DFT results

* Hg4Zr11N10 (P-3m1): PBEsol density 9.42 g/cc, energy above the convex hull of competing phases 3 meV atom⁻¹, density of states at the Fermi level 0.33 per eV per atom
* CdBe₄Te₅ (Cmc2₁, #36): r2SCAN+rVV10 density 5.34 g/cc, energy above the convex hull of competing phases 28 meV atom⁻¹, cohesive energy of the solid 3.38 eV per atom
* Zr4Si5Se (Cmcm): r2SCAN density 5.49 g/cc, energy above the convex hull of competing phases 12 meV atom⁻¹, cohesive energy of the solid 5.80 eV per atom, density of states at the Fermi level 0.28 per eV per atom
* Ba7Ta8O24 (P-3m1): r2SCAN density 8.42 g/cc, energy above the convex hull of competing phases 72 meV atom⁻¹, cohesive energy of the solid 6.88 eV per atom, density of states at the Fermi level 0.19 per eV per atom
* BaPdC8 (Pmm2): r2SCAN+rVV10 density 4.77 g/cc, energy above the convex hull of competing phases 114 meV atom⁻¹, cohesive energy of the solid 6.88 eV per atom, density of states at the Fermi level 0.16 per eV per atom
* Ti5NbC4 (C2/m): r2SCAN density 5.13 g/cc, energy above the convex hull of competing phases 75 meV atom⁻¹, cohesive energy of the solid 6.83 eV per atom, density of states at the Fermi level 0.58 per eV per atom
* MnCo₁₀Al₉ (I4/m, #87): r2SCAN density 6.46 g/cc, energy above the convex hull of competing phases 12 meV atom⁻¹, cohesive energy of the solid 4.63 eV per atom, density of states at the Fermi level 0.29 per eV per atom
* Li₄BiNb₃O₁₂ (R3, #146): r2SCAN density 5.45 g/cc, energy above the convex hull of competing phases 27 meV atom⁻¹, cohesive energy of the solid 5.52 eV per atom